First-principles data

monoclinic ordered LaFeSi0.5Ge1.5 in Pm, No. 6 was studied in r²SCAN, where its cell volume per atom equals 18.8 Å³ per atom.